{"formula": "hexagonal Mg5PdAl3", "sg": "P-62m, No. 189", "xc": "DFT-r2SCAN", "flat-surface solar absorptance [%]": 19, "−ε′/ε″ (532 nm)": 1.48, "reflectance at 532 nm [%]": 80, "T_vis (daylight, 10 nm thick film) [%]": 17}
{"formula": "tetragonal AlPS4", "sg": "P-42c, No. 112", "xc": "rev-vdW-DF2", "formation enthalpy [eV per atom]": -0.57}
{"formula": "Tc2Os7C", "sg": "P63/mmc", "xc": "DFT-r2SCAN", "average volume per atom [Å³ per atom]": 13.2}
{"formula": "trigonal SrMg2Bi2", "sg": "P-3m1, No. 164", "xc": "r2SCAN+rVV10, harmonic", "frequency of the lowest-lying optic mode at the Brillouin-zone centre (r²SCAN, imaginary taken as negative) [cm-1]": 57, "highest zone-centre mode frequency from r²SCAN, neglecting LO–TO splitting [cm-1]": 235, "lowest cell-doubling phonon frequency (r2SCAN, negative if imaginary) [cm-1]": 38, "r2SCAN most negative phonon frequency (0 if no imaginary modes) [cm-1]": 0, "highest phonon frequency calculated with r2SCAN [cm-1]": 266, "average phonon frequency ⟨ω⟩ calculated with r2SCAN [cm-1]": 131}